Relaxed structures from a DFT study of these cases:
- N on Si's site with added H near the interface of nitrided SiO2 on 4H-SiC(11-20)
- N on Si's site near the interface of nitrided SiO2 on 4H-SiC(11-20)

They can include metastable forms and reference structures, such as a clean host or a free molecule. Learned potentials proposed many of the starting structures, and made any amorphous part.

A periodic cell (C68H4N13O60Si106, charge -1), relaxed in r2SCAN:
251
Lattice="10.6618 0 0 0 10.0772 0 0.2082 1.0451 27.3764" pbc="T T T"
Si 2.619 0.177 0.602
C 2.707 2.139 0.563
Si 0.93 2.891 0.641
Si 7.998 0.413 0.732
Si 9.933 5.395 0.689
Si 6.182 7.826 0.717
C 6.285 9.701 0.706
Si 6.25 2.864 0.793
Si 4.569 5.296 0.781
Si 0.917 7.85 0.775
N 0.987 9.614 0.85
N 7.835 2.163 0.914
N 6.194 4.617 0.902
N 0.858 4.653 0.856
N 4.605 7.049 0.901
N 9.99 7.147 0.901
C 0.022 2.138 2.134
C 8.914 4.679 2.129
C 3.599 9.67 2.129
Si 0.057 0.249 2.176
Si 5.357 0.274 2.208
Si 3.563 2.755 2.208
Si 8.893 2.788 2.185
C 3.563 4.653 2.22
Si 1.799 5.283 2.21
Si 7.144 5.296 2.207
C 1.854 7.165 2.222
C 7.184 7.183 2.158
Si 3.627 7.763 2.209
Si 8.959 7.81 2.188
C 8.943 9.712 2.16
C 5.328 2.158 2.251
Si 2.699 0.231 3.717
Si 8.049 0.26 3.745
C 2.673 2.13 3.729
Si 0.898 2.764 3.73
Si 9.8 5.295 3.737
Si 6.276 7.811 3.743
C 0.917 9.699 3.743
C 6.265 9.703 3.735
C 8.044 2.164 3.756
Si 6.251 2.779 3.775
C 0.913 4.657 3.751
C 6.265 4.673 3.765
Si 4.473 5.286 3.768
C 4.494 7.187 3.762
C 9.806 7.197 3.756
Si 0.934 7.806 3.76
Si 5.373 0.252 5.286
Si 10.7 0.253 5.292
C 5.362 2.148 5.296
C 10.691 2.146 5.279
Si 3.579 2.763 5.284
Si 8.917 2.775 5.302
C 3.582 4.653 5.29
C 8.917 4.665 5.28
Si 1.804 5.285 5.293
Si 7.141 5.297 5.305
C 1.814 7.184 5.288
C 7.148 7.191 5.283
Si 3.594 7.809 5.288
Si 8.922 7.813 5.299
C 3.592 9.699 5.265
C 8.922 9.702 5.285
C 2.696 2.146 6.822
C 8.03 2.152 6.839
Si 0.92 2.77 6.828
Si 6.251 2.776 6.84
C 0.919 4.658 6.825
C 6.254 4.666 6.837
Si 4.474 5.289 6.832
Si 9.806 5.295 6.832
C 4.472 7.186 6.814
C 9.802 7.189 6.832
Si 0.915 7.81 6.827
Si 6.25 7.812 6.831
C 0.924 9.7 6.83
C 6.253 9.701 6.824
Si 2.7 10.331 6.822
Si 8.033 10.334 6.836
Si 3.57 7.811 8.344
C 10.698 2.147 8.365
C 5.365 2.154 8.366
Si 3.587 2.772 8.373
Si 8.92 2.775 8.388
C 3.585 4.656 8.358
C 8.921 4.663 8.368
Si 1.807 5.29 8.368
Si 7.144 5.3 8.384
C 1.79 7.186 8.351
C 7.133 7.192 8.363
Si 8.905 7.811 8.379
C 3.586 9.704 8.36
C 8.925 9.702 8.37
Si 5.369 10.341 8.372
Si 10.7 10.33 8.385
C 4.461 7.182 9.836
C 2.7 2.151 9.916
C 8.038 2.153 9.928
Si 0.921 2.767 9.917
Si 6.252 2.772 9.921
C 0.923 4.657 9.9
C 6.268 4.667 9.917
Si 4.486 5.292 9.892
Si 9.801 5.29 9.923
C 9.763 7.189 9.926
Si 0.905 7.806 9.903
Si 6.219 7.849 9.913
C 0.921 9.696 9.933
C 6.278 9.717 9.892
Si 2.708 10.336 9.922
Si 8.043 10.339 9.919
C 5.381 2.143 11.436
C 3.624 4.668 11.432
Si 1.838 5.284 11.43
C 1.836 7.189 11.385
Si 3.625 7.84 11.382
C 10.705 2.135 11.453
Si 3.608 2.772 11.461
Si 8.925 2.762 11.491
C 8.93 4.65 11.462
Si 7.147 5.26 11.5
C 7.034 7.155 11.503
Si 8.882 7.82 11.496
C 3.606 9.72 11.457
C 8.89 9.706 11.478
Si 5.423 10.26 11.466
Si 10.698 10.313 11.503
C 5.829 7.74 12.111
C 4.687 7.161 12.839
C 2.678 2.157 13.043
Si 0.904 2.735 13.023
Si 6.271 2.783 12.999
C 0.95 4.643 12.975
Si 4.545 5.27 12.989
Si 9.852 5.301 12.983
C 9.877 7.188 12.969
Si 1.005 7.795 12.957
N 6.324 10.017 12.973
Si 2.713 10.352 13.004
C 8.054 2.159 13.073
C 6.303 4.655 13.055
C 0.96 9.681 13.088
Si 8.056 10.335 13.062
N 2.141 7.108 14.142
N 10.607 2.005 14.336
N 5.231 2.186 14.285
N 3.535 4.636 14.303
Si 3.732 7.826 14.344
Si 5.402 10.523 14.348
Si 1.943 5.39 14.387
N 9.006 9.594 14.365
C 3.742 9.686 14.418
Si 3.656 2.893 14.471
Si 7.289 5.44 14.538
N 7.408 7.094 14.545
Si 8.908 7.79 14.509
Si 9.036 2.796 14.564
C 9.063 4.671 14.573
Si 10.594 10.33 14.567
H 3.261 9.972 15.365
O 6.416 10.169 15.539
O 1.014 5.171 15.727
O 9.878 7.167 15.738
H 8.463 2.281 15.829
O 6.487 4.77 15.812
O 4.285 7.293 15.78
Si 10.069 5.543 15.899
O 3.126 2.528 15.991
O 0.467 9.906 16.084
O 4.164 4.67 17.137
Si 6.439 10.013 17.114
Si 5.764 5.002 17.207
Si 4.694 7.568 17.315
Si 3.331 3.318 17.405
O 9.598 5.081 17.392
O 5.183 9.093 17.534
O 7.819 9.351 17.572
O 5.869 6.532 17.716
Si 0.555 9.975 17.707
O 6.411 1.387 17.784
O 0.388 1.444 18.128
O 1.903 3.581 18.092
O 6.391 3.984 18.297
O 3.445 7.345 18.33
O 1.987 9.467 18.275
O 4.206 2.475 18.498
O 10.115 9.145 18.584
Si 5.813 2.54 18.714
Si 0.938 2.664 19.006
Si 9.899 5.03 18.966
Si 8.555 9.29 18.996
O 0.474 6.028 19.311
Si 2.802 8.484 19.273
O 10.316 3.54 19.442
O 7.913 8.037 19.793
O 8.649 5.508 19.897
O 8.281 10.591 19.941
O 4.027 9.239 20.019
O 6.276 2.292 20.232
O 1.793 2.161 20.282
O 1.859 7.876 20.454
Si 0.704 6.788 20.719
Si 8.471 6.879 20.756
Si 7.211 1.191 20.955
O 9.945 7.415 21.212
Si 4.583 9.744 21.442
O 6.166 10.125 21.473
Si 2.353 1.81 21.735
O 3.733 0.992 21.778
O 1.063 5.723 21.899
O 7.508 6.641 22.03
O 8.061 1.963 22.109
O 1.178 0.962 22.477
O 4.306 8.576 22.53
O 2.683 3.127 22.629
O 9.699 4.119 22.633
O 7.02 4.229 22.917
Si 8.339 3.28 23.018
Si 0.197 5.16 23.15
Si 6.862 5.806 23.273
O 5.322 6.309 23.538
Si 4.942 7.881 23.836
O 10.194 6.362 23.977
O 6.39 8.536 24.065
Si 1.025 10.839 24.072
Si 2.329 3.378 24.187
O 1.221 4.535 24.225
O 10.137 10.721 24.448
O 1.909 9.581 24.525
O 8.591 2.793 24.552
O 7.7 5.984 24.659
O 1.652 2.055 24.823
O 8.887 8.261 25.045
O 7.562 10.528 25.01
O 3.607 3.743 25.089
Si 9.104 6.661 25.112
O 4.004 8.217 25.13
Si 8.893 1.343 25.192
Si 7.433 8.94 25.202
Si 2.847 9.168 25.775
Si 4.032 3.999 26.624
O 9.53 6.13 26.581
O 6.909 8.411 26.63
O 3.383 10.491 26.617
O 9.154 1.336 26.781
O 5.585 3.482 26.837
H 0.398 3.627 26.779
O 4.099 5.628 26.845
O 1.875 8.372 26.797
H 5.953 11.092 27.192

A periodic cell (C68H4N13O60Si106, charge +1), relaxed in HSE06:
251
Lattice="10.6618 0 0 0 10.0772 0 0.2082 1.0451 27.3764" pbc="T T T"
Si 2.633 0.171 0.618
C 2.723 2.132 0.586
Si 8.014 0.407 0.743
Si 0.95 2.884 0.658
Si 9.951 5.39 0.694
Si 6.2 7.817 0.734
C 6.303 9.691 0.728
Si 6.262 2.854 0.806
Si 4.59 5.285 0.802
Si 0.938 7.845 0.791
N 7.846 2.152 0.939
N 0.872 4.644 0.877
N 6.21 4.604 0.927
N 4.631 7.035 0.936
N 10.016 7.136 0.928
N 1.007 9.606 0.88
C 8.934 4.669 2.14
C 3.62 9.659 2.148
Si 0.076 0.24 2.189
Si 5.376 0.264 2.221
C 0.04 2.129 2.153
Si 3.58 2.744 2.218
Si 8.91 2.779 2.193
C 3.58 4.641 2.241
Si 1.817 5.274 2.219
Si 7.165 5.285 2.217
C 1.878 7.154 2.24
C 7.208 7.172 2.179
Si 3.649 7.752 2.226
Si 8.983 7.8 2.2
C 8.963 9.702 2.174
C 5.344 2.146 2.269
Si 2.72 0.219 3.723
Si 8.07 0.25 3.745
C 2.692 2.117 3.745
Si 0.917 2.752 3.734
Si 9.822 5.284 3.735
C 8.063 2.152 3.769
Si 6.272 2.768 3.776
C 0.934 4.645 3.765
C 6.285 4.662 3.78
Si 4.495 5.275 3.773
C 4.52 7.175 3.786
C 9.832 7.185 3.771
Si 0.959 7.795 3.766
Si 6.3 7.799 3.752
C 0.94 9.687 3.76
C 6.288 9.691 3.752
Si 0.06 0.241 5.293
Si 5.395 0.24 5.287
C 0.049 2.134 5.29
C 5.381 2.135 5.305
Si 3.599 2.751 5.283
Si 8.94 2.763 5.297
C 3.604 4.641 5.304
C 8.94 4.653 5.286
Si 1.828 5.274 5.292
Si 7.166 5.285 5.301
C 1.844 7.171 5.303
C 7.177 7.179 5.306
Si 3.622 7.798 5.298
Si 8.95 7.802 5.298
C 3.616 9.687 5.281
C 8.946 9.69 5.292
C 2.715 2.133 6.832
C 8.048 2.139 6.839
Si 0.94 2.757 6.821
Si 6.272 2.763 6.827
C 0.942 4.646 6.834
C 6.276 4.654 6.842
Si 4.497 5.277 6.828
Si 9.833 5.282 6.818
C 4.506 7.173 6.84
C 9.836 7.175 6.839
Si 0.949 7.798 6.826
Si 6.281 7.801 6.837
C 0.949 9.687 6.841
C 6.28 9.688 6.838
Si 2.722 10.319 6.82
Si 8.057 10.322 6.823
C 5.38 2.138 8.362
C 10.714 2.134 8.367
Si 3.603 2.756 8.366
Si 8.939 2.759 8.366
C 3.606 4.645 8.367
C 8.942 4.648 8.363
Si 1.83 5.277 8.359
Si 7.173 5.286 8.361
C 1.834 7.173 8.362
C 7.178 7.18 8.396
Si 3.608 7.802 8.355
Si 8.952 7.803 8.365
C 3.61 9.69 8.371
C 8.949 9.689 8.367
Si 0.064 10.319 8.376
Si 5.386 10.321 8.363
C 2.711 2.132 9.919
C 8.043 2.137 9.911
Si 0.933 2.751 9.901
Si 6.266 2.764 9.88
C 0.942 4.644 9.902
C 6.277 4.66 9.896
Si 4.498 5.279 9.883
Si 9.83 5.275 9.891
C 4.515 7.173 9.881
C 9.828 7.171 9.912
Si 0.967 7.796 9.897
Si 6.263 7.808 9.91
C 0.949 9.683 9.939
C 6.283 9.69 9.916
Si 2.732 10.312 9.917
Si 8.059 10.32 9.889
C 10.706 2.127 11.442
C 5.369 2.162 11.399
C 8.931 4.649 11.44
C 3.622 4.664 11.427
Si 7.15 5.215 11.437
Si 1.841 5.27 11.423
C 1.899 7.178 11.408
Si 3.706 7.793 11.428
C 8.913 9.684 11.442
Si 5.411 10.361 11.424
Si 8.927 2.745 11.452
Si 3.588 2.766 11.451
C 7.094 7.206 11.546
Si 8.971 7.796 11.45
C 3.646 9.688 11.471
Si 10.714 10.305 11.483
C 6.388 7.283 12.842
Si 9.859 5.276 12.949
N 6.299 9.961 12.907
C 2.676 2.139 13.041
C 8.033 2.137 13.02
Si 0.895 2.71 13.01
Si 6.253 2.73 12.953
C 0.944 4.622 12.973
C 6.267 4.588 12.99
Si 4.511 5.238 12.974
C 4.861 7.151 12.952
C 9.933 7.163 12.95
Si 1.062 7.799 12.957
Si 2.725 10.33 13.007
Si 8.032 10.331 12.972
C 0.958 9.675 13.086
N 7.191 7.084 13.978
N 2.201 7.104 14.125
N 10.563 1.991 14.312
N 5.236 2.154 14.254
N 3.513 4.629 14.294
Si 8.857 7.82 14.308
N 8.951 9.569 14.282
Si 5.402 10.486 14.321
Si 7.204 5.313 14.425
Si 1.912 5.403 14.38
Si 3.787 7.799 14.421
C 3.745 9.66 14.416
Si 8.99 2.763 14.518
Si 3.655 2.874 14.467
C 8.981 4.671 14.517
Si 10.567 10.314 14.555
H 3.282 9.958 15.367
O 6.399 10.074 15.506
O 0.874 5.337 15.66
O 9.383 7.112 15.684
H 8.401 2.28 15.783
O 6.453 4.991 15.797
Si 9.916 5.551 15.884
O 4.296 7.312 15.869
O 3.148 2.538 15.985
O 0.384 9.877 16.069
O 4.158 4.69 17.11
Si 6.416 10.029 17.105
Si 5.733 5.067 17.233
Si 3.34 3.329 17.41
O 9.535 5.106 17.38
Si 4.668 7.612 17.416
O 5.152 9.142 17.565
O 7.778 9.36 17.578
O 6.401 1.443 17.663
Si 0.52 9.973 17.709
O 5.847 6.571 17.79
O 0.411 1.449 18.094
O 1.902 3.579 18.064
O 6.419 3.997 18.209
O 1.943 9.428 18.245
O 3.419 7.355 18.395
O 4.232 2.507 18.483
O 10.069 9.155 18.561
Si 5.842 2.56 18.665
Si 0.934 2.67 18.997
Si 9.861 5.036 18.966
Si 8.519 9.288 19.009
O 0.432 6.032 19.306
Si 2.742 8.499 19.315
O 10.291 3.537 19.375
O 7.882 8.024 19.776
O 8.608 5.503 19.88
O 8.263 10.589 19.94
O 3.955 9.275 20.04
O 6.32 2.313 20.162
O 1.772 2.19 20.283
O 1.789 7.887 20.468
Si 0.654 6.779 20.731
Si 8.425 6.869 20.756
Si 7.202 1.211 20.953
O 9.896 7.405 21.204
O 6.131 10.164 21.436
Si 4.552 9.777 21.454
Si 2.336 1.842 21.746
O 3.719 1.034 21.776
O 1.019 5.712 21.893
O 7.465 6.631 22.019
O 8.035 1.985 22.103
O 1.173 0.98 22.48
O 4.307 8.605 22.536
O 2.67 3.156 22.633
O 9.676 4.12 22.657
O 6.999 4.237 22.938
Si 8.314 3.287 23.038
Si 0.178 5.159 23.168
Si 6.84 5.814 23.288
O 5.306 6.329 23.547
Si 4.935 7.901 23.843
O 10.186 6.367 23.988
O 6.386 8.544 24.079
Si 1.016 10.857 24.077
Si 2.327 3.396 24.196
O 1.217 4.548 24.23
O 10.129 10.741 24.448
O 1.892 9.601 24.544
O 8.56 2.785 24.562
O 7.695 5.998 24.661
O 1.649 2.07 24.82
O 7.557 10.524 25.041
O 3.599 3.75 25.11
Si 9.1 6.666 25.123
O 3.994 8.239 25.13
O 8.883 8.263 25.065
Si 8.884 1.343 25.203
Si 7.428 8.937 25.218
Si 2.84 9.182 25.779
Si 4.044 3.996 26.639
O 9.538 6.136 26.592
O 6.91 8.406 26.648
O 3.384 10.494 26.634
O 9.159 1.342 26.791
H 0.416 3.62 26.801
O 1.888 8.378 26.814
O 5.592 3.476 26.858
O 4.115 5.62 26.873
H 5.97 11.081 27.215

A periodic cell (C68H4N13O60Si106, net moment 1 μB), relaxed in HSE06:
251
Lattice="10.6618 0 0 0 10.0772 0 0.2082 1.0451 27.3764" pbc="T T T"
Si 2.634 0.168 0.624
C 2.723 2.129 0.588
Si 8.014 0.404 0.748
Si 0.95 2.88 0.663
Si 9.951 5.387 0.698
Si 6.2 7.814 0.739
C 6.303 9.688 0.73
Si 6.261 2.851 0.81
Si 4.59 5.281 0.806
Si 0.94 7.841 0.795
N 7.846 2.15 0.938
N 0.873 4.641 0.876
N 6.21 4.601 0.925
N 4.631 7.032 0.936
N 10.016 7.133 0.926
N 1.007 9.602 0.879
C 8.934 4.666 2.14
C 3.62 9.655 2.149
Si 0.076 0.236 2.194
Si 5.377 0.26 2.226
C 0.039 2.125 2.154
Si 3.58 2.741 2.223
Si 8.909 2.775 2.197
C 3.58 4.638 2.242
Si 1.817 5.27 2.224
Si 7.164 5.281 2.221
C 1.879 7.15 2.24
C 7.209 7.168 2.178
Si 3.65 7.748 2.231
Si 8.984 7.796 2.204
C 8.964 9.698 2.174
C 5.344 2.142 2.269
Si 2.72 0.215 3.729
C 2.691 2.114 3.744
Si 0.917 2.748 3.739
Si 9.822 5.281 3.74
Si 8.07 0.246 3.751
C 8.063 2.148 3.768
Si 6.271 2.764 3.781
C 0.934 4.642 3.765
C 6.285 4.658 3.778
Si 4.495 5.271 3.779
C 4.521 7.171 3.787
C 9.832 7.181 3.77
Si 0.959 7.791 3.772
Si 6.301 7.795 3.758
C 0.939 9.684 3.76
C 6.288 9.687 3.753
Si 0.06 0.237 5.3
Si 5.395 0.235 5.295
C 0.048 2.13 5.289
C 5.38 2.13 5.303
Si 3.599 2.746 5.288
Si 8.938 2.759 5.303
C 3.604 4.637 5.303
C 8.94 4.649 5.285
Si 1.828 5.27 5.298
Si 7.166 5.28 5.306
C 1.844 7.167 5.303
C 7.177 7.175 5.304
Si 3.623 7.793 5.307
Si 8.951 7.798 5.305
C 3.615 9.682 5.282
C 8.945 9.686 5.293
C 2.714 2.129 6.83
C 8.047 2.134 6.837
Si 0.94 2.753 6.827
Si 6.27 2.757 6.833
C 0.942 4.642 6.832
C 6.276 4.648 6.837
Si 4.498 5.273 6.835
Si 9.832 5.278 6.825
C 4.506 7.169 6.842
C 9.837 7.172 6.838
Si 0.95 7.794 6.834
Si 6.282 7.795 6.845
C 0.948 9.682 6.841
C 6.279 9.682 6.838
Si 2.722 10.313 6.828
Si 8.056 10.317 6.831
C 5.378 2.128 8.356
C 10.713 2.13 8.364
Si 3.603 2.752 8.37
Si 8.937 2.755 8.372
C 3.607 4.642 8.364
C 8.942 4.644 8.36
Si 1.831 5.274 8.364
Si 7.17 5.281 8.367
C 1.836 7.169 8.363
C 7.177 7.175 8.391
Si 3.613 7.795 8.371
Si 8.95 7.796 8.373
C 3.609 9.684 8.371
C 8.947 9.684 8.367
Si 5.386 10.313 8.373
Si 10.723 10.314 8.383
C 2.708 2.128 9.913
C 8.041 2.133 9.908
Si 0.933 2.749 9.904
Si 6.263 2.764 9.88
C 0.942 4.642 9.897
C 6.275 4.643 9.885
Si 4.503 5.275 9.891
Si 9.828 5.272 9.898
C 4.518 7.171 9.891
C 9.827 7.168 9.912
Si 0.962 7.791 9.904
Si 6.28 7.795 9.935
C 0.947 9.679 9.938
C 6.281 9.686 9.919
Si 2.731 10.309 9.922
Si 8.055 10.317 9.898
C 10.708 2.121 11.437
C 5.364 2.169 11.392
Si 3.587 2.77 11.447
C 8.937 4.633 11.432
C 3.618 4.656 11.422
Si 7.156 5.241 11.426
Si 1.843 5.27 11.423
C 1.895 7.178 11.409
Si 8.938 7.79 11.45
C 8.91 9.686 11.444
Si 5.41 10.37 11.427
Si 8.93 2.747 11.453
C 7.106 7.152 11.528
Si 3.708 7.792 11.453
C 3.644 9.693 11.468
Si 10.708 10.302 11.486
Si 6.253 2.748 12.949
Si 9.852 5.28 12.942
C 9.917 7.168 12.95
C 6.37 7.342 12.854
N 6.295 10.026 12.909
C 2.672 2.143 13.033
C 8.037 2.147 13.018
Si 0.894 2.715 13.005
C 0.941 4.625 12.967
C 6.267 4.602 12.977
Si 4.51 5.263 12.97
C 4.824 7.15 12.962
Si 1.043 7.795 12.957
Si 2.72 10.335 13.003
Si 8.027 10.34 12.976
C 0.955 9.675 13.082
N 7.219 7.079 14.016
N 2.175 7.112 14.135
N 10.569 1.991 14.308
N 5.229 2.177 14.255
N 3.503 4.63 14.292
Si 8.826 7.816 14.32
N 8.948 9.578 14.286
Si 5.392 10.51 14.314
Si 7.219 5.342 14.399
Si 1.91 5.406 14.376
Si 3.771 7.811 14.399
C 3.737 9.677 14.419
Si 8.996 2.77 14.511
Si 3.648 2.887 14.457
C 8.992 4.662 14.514
Si 10.559 10.314 14.542
H 3.27 9.985 15.363
O 6.385 10.1 15.509
O 0.884 5.316 15.667
O 9.418 7.115 15.688
H 8.411 2.276 15.776
O 6.468 4.97 15.779
Si 9.925 5.549 15.867
O 4.266 7.327 15.865
O 3.141 2.539 15.981
O 0.384 9.886 16.067
O 4.165 4.692 17.104
Si 6.411 10.031 17.099
Si 5.746 5.066 17.2
Si 3.343 3.334 17.394
O 9.544 5.104 17.374
Si 4.667 7.61 17.396
O 5.156 9.139 17.574
O 7.777 9.362 17.572
O 6.406 1.436 17.688
Si 0.522 9.976 17.697
O 5.851 6.571 17.765
O 0.42 1.449 18.102
O 1.912 3.587 18.069
O 6.419 4.005 18.204
O 1.941 9.424 18.243
O 3.435 7.354 18.405
O 4.232 2.513 18.478
O 10.071 9.166 18.563
Si 5.841 2.571 18.659
Si 0.943 2.676 18.992
Si 9.869 5.038 18.952
Si 8.519 9.296 18.997
O 0.439 6.035 19.305
Si 2.747 8.501 19.307
O 10.302 3.544 19.381
O 7.889 8.034 19.779
O 8.619 5.508 19.877
O 8.26 10.595 19.936
O 3.947 9.292 20.041
O 6.316 2.33 20.165
O 1.777 2.197 20.287
O 1.798 7.888 20.469
Si 0.661 6.782 20.725
Si 8.435 6.873 20.747
Si 7.199 1.222 20.941
O 9.904 7.406 21.206
Si 4.552 9.787 21.45
O 6.13 10.176 21.435
Si 2.337 1.848 21.746
O 3.72 1.04 21.791
O 1.024 5.717 21.895
O 7.474 6.634 22.015
O 8.036 1.991 22.098
O 1.173 0.987 22.483
O 4.312 8.611 22.532
O 2.67 3.162 22.637
O 9.678 4.124 22.66
O 7.001 4.241 22.937
Si 8.315 3.29 23.033
Si 0.18 5.165 23.165
Si 6.846 5.82 23.281
O 5.312 6.335 23.541
Si 4.937 7.906 23.838
O 10.188 6.372 23.988
O 6.388 8.547 24.079
Si 1.016 10.861 24.078
Si 2.325 3.4 24.199
O 1.216 4.553 24.232
O 10.129 10.743 24.449
O 1.892 9.605 24.545
O 8.559 2.785 24.558
O 7.698 6.003 24.657
O 1.646 2.075 24.822
O 7.557 10.525 25.038
O 3.598 3.752 25.113
Si 9.102 6.669 25.125
O 3.993 8.241 25.124
O 8.884 8.266 25.066
Si 8.883 1.345 25.203
Si 7.429 8.938 25.221
Si 2.84 9.184 25.781
Si 4.043 3.994 26.644
O 9.539 6.136 26.591
O 6.909 8.407 26.647
O 3.385 10.494 26.634
O 9.156 1.342 26.79
H 0.419 3.618 26.802
O 1.888 8.377 26.812
O 5.592 3.474 26.858
O 4.115 5.619 26.874
H 5.97 11.078 27.218
